Computed values

Compound  Symmetry  Method  Stiffness matrix element C11 [GPa]  Stiffness matrix element C12 [GPa]  Stiffness matrix element C44 [GPa]
LaCu4In  F-43m  r2SCAN  142  79.8  47.8